[r²SCAN+rVV10] Hf₅O₂₄Sn₇ (space group P2): B0 = 198 GPa